Calculated properties

SnPbO2Se [No. 123] | PBE | density of states within about 0.2 eV of the Fermi level: 0.119 states/eV per atom